First-principles data

baddeleyite-type hafnium(IV) oxide, nearest-neighbor Al(Hf)–In(Hf) pair, charge -1, spin 1/2, about C1 symmetry, nucleus: In with 6 O at 2.09 to 2.37 Å, part of the defect, 2.66 Å from the atom with the most spin; HSE06 (remark: this charge is never the stable one); quadrupole coupling eQVzz/h of ¹¹⁵In: 290 MHz; field-gradient asymmetry η: 0.46; net spin on the atom (in its Voronoi cell): 0.005 electrons; net s spin on the atom (in its PAW sphere): -0.002 electrons; net p spin on the atom (in its PAW sphere): 0.001 electrons; net d spin on the atom (in its PAW sphere): 0.003 electrons
the reaction CH3F* → CH3* + F* on Al/Cu-terminated η2-CuAl(001) (axes b < c < a); rev-vdW-DF2 (remark: not checked against measurements); reaction energy (each species adsorbed separately): -2.66 eV
cubic elemental ruthenium (Ru) (space group Fm-3m), relaxed [111] tensile loading at a fixed hydrostatic pressure of −2 GPa, stress and strain measured from equilibrium at that pressure; r²SCAN (remark: past the first instability in r2SCAN); stiffness of the softest long-wavelength acoustic wave (at 5% tensile strain): 94.8 GPa; stiffness of the softest long-wavelength acoustic wave (at 10% tensile strain): 59.5 GPa; stiffness of the softest long-wavelength acoustic wave (at 15% tensile strain): 45.2 GPa
amorphous GeSe network, reaction Ge-Ge + H2 → Ge-H + H-Ge of one molecule with one Ge-Ge bond, single site chosen for a low-energy TS: bond length 2.7 Å, Ge under attack bound to 3 Se and 1 Ge, departing Ge bound to 2 Se and 2 Ge with angles of 101°, 113° and 127° to that bond; r²SCAN on r²SCAN+rVV10 geometries (remark: not checked against measurements; a learned potential made the glass; other bonds change too); energy of the molecule beside the bond before it reacts (relative to the free gas and the empty glass): 0.54 eV
hafnium zirconate (HfZrO4) (space group Pc), nearest-neighbor Al(Zr)–Y(Zr) pair, polar orthorhombic phase, Hf and Zr in alternate (001) planes, charge -1, spin 1/2, about C1 symmetry, nucleus: Al with 6 O at 1.91 to 2.01 Å, part of the defect, 1.91 Å from the atom with the most spin; PBEsol on HSE06 geometries (remark: this charge is never the stable one); quadrupole coupling eQVzz/h of ²⁷Al: -4.30 MHz; net spin on the atom (in its Voronoi cell): -0.007 electrons
cubic copper (Cu) (space group Fm-3m), (111) cleavage through a layer of substitutional Mn on Cu sites, Mn coverage of the plane 18.09 atoms nm⁻² or 1 per primitive 1×1 cell, no net cell charge, cleavage through a 2.06 Å interlayer gap; PBEsol on rescaled r²SCAN geometries (remark: the same calculation in r2SCAN missed its lab check); change in the relaxed work of separation per Mn atom (its segregation energy from the crystal to the new surface, negative if it embrittles): 0.30 eV; relative change in the relaxed work of separation (from the pure crystal's): 26.9 %
zinc-blende SiGe (space group F-43m), Fe on Si's site, an ordered alloy, charge -2, spin 2, about Td symmetry; r²SCAN on HSE06 geometries; net spin on all the Fe atoms: 3.71 electrons; net spin on all the Ge atoms: 0.50 electrons; net spin on all the Si atoms: -0.21 electrons
wurtzite AlN (space group P63mc), Mg on Al's site next to a vacancy of Al, net spin 3 μB at charge -1 and 2 μB at charge -2; HISS (remark: the spin is unsure; the pair isn't bound at some charges; this method missed its lab check); transition level above valence band (-1/-2): 2.76 eV; transition level below conduction band (-1/-2): 3.86 eV
cubic scandium trialuminide (Al3Sc) (space group Pm-3m), randomly distributed substitutional P on Al sites, concentration 8% on the aluminum sublattice, 5.8 per 100 sites overall, frozen ions, orientationally averaged; PBEsol + Kubo-Greenwood; residual resistivity: 40.1 μΩ cm; residual resistivity per defect concentration: 7.0 μΩ cm per % of sites
Ga–O bond cleavage in GaF2(H2O)-OGa(OH)2(H2O) (a cluster model of Ga2O3) by F⁻ in aqueous solution, microsolvated by 3 extra waters, 1 mol/L etchant, metal binds the entering ligand first; ωB97M-V/SMD//B3LYP-D4 (remark: this method missed its lab check; the metal has fewer neighbors than in many solids, so may react far more easily than its film; the metal may hold too few waters; ωB97M-V's barriers on metals are below measured ones; forms with a further bridge, which can be much lower, were left out); Gibbs energy barrier at 25 °C (largest rise from the reactants or any minimum reached first): 42.8 kJ/mol; log10 of the Eyring rate per bond in s⁻¹ (25 °C, 1 mol/L of etchant): 5.3
second transition state in the aqueous cleavage of the Si-P bond of Si(OH)3-PH2 (a cluster model of phosphorus-doped silicon) by water, 3 further explicit waters, in pure water, associative path; at this point: Si-P breaks and H transfer; ωB97M-V/SMD//B3LYP-D4; Si-P Wiberg bond order (bond to the leaving group): 0.31; intrinsic atomic orbital charge on the central Si: 1.83 e; intrinsic atomic orbital charge on the leaving P: -0.62 e
the aqueous oxidation of the Si-Si bond of SiF3-SiH2OH (a cluster model of silicon) by HO2⁻, 3 further explicit waters, etchant at 1 mol/L, multistep oxidation; ωB97M-V/C-PCM//B3LYP-D4 (remark: this method missed its lab check; the change with temperature is unreliable); log10 of the Eyring rate per bond in s⁻¹ (80 °C, 1 mol/L of etchant): 2.7
diamond cubic elemental silicon, nearest-neighbor Pt(Si)–S(Si) pair, charge +1, spin 1/2, about C1 symmetry, nucleus: Si with 3 Si at 2.34 to 2.37 Å and 1 Pt at 2.35 Å, 2.35 Å from the atom with the most spin; PBEsol on HSE06 geometries (remark: rough, as it's sensitive to the k-mesh; the isotropic part lacks core polarization); isotropic ²⁹Si hyperfine coupling a: -49.0 MHz; axial ²⁹Si hyperfine coupling b (A∥ = a + 2b): -13.6 MHz
monoclinic zirconium(IV) oxide (space group P2_1/c), nearest-neighbor Sr(Zr)–H(i) pair, in the q = -1 charge state; r²SCAN (remark: such values missed their lab check); initial-state O 1s binding-energy shift from the perfect crystal (one atom 3.2 Å from the defect's centre): -0.42 eV; initial-state O 1s binding-energy shift from the perfect crystal (one atom 3.5 Å from the defect's centre, the lower in value of 2 sorts there): -0.60 eV; initial-state O 1s binding-energy shift from the perfect crystal (one atom 3.5 Å from the defect's centre, the higher in value of 2 sorts there): -0.12 eV; initial-state O 1s binding-energy shift from the perfect crystal (one atom 3.7 Å from the defect's centre): -0.14 eV; initial-state O 1s binding-energy shift from the perfect crystal (one atom 3.9 Å from the defect's centre): -0.56 eV
corundum-type gallium sesquioxide, K(Ga) defect; HSE06 (remark: this charge state isn't settled); distance from the K atom to its nearest neighbour, O (charge +4): 2.29 Å; displacement of the K atom from the lattice site (charge +4): 1.18 Å; distance from the K atom to its nearest neighbour, O (charge +3): 2.33 Å; displacement of the K atom from the lattice site (charge +3): 1.02 Å
hydroxylated α-Al2O3(0001) (15.3 bridging OH/nm²), band of the O-H stretch of hydrogen-bonded OH bonded to two Al (one mode per cell) at the reacting site after the step O-H* + HfCl4 → O-HfCl3* + HCl, lateral cell size 1.4 nm²; PBEsol (remark: not checked against measurements; the product may have lower forms); infrared intensity (per cell, field normal to the surface): 80 km/mol